Simulation summary

We ran PBEsol on tetragonal Pt-Zn compound PtZn3 (P4/mmm) and found that its bulk modulus K is 121 GPa.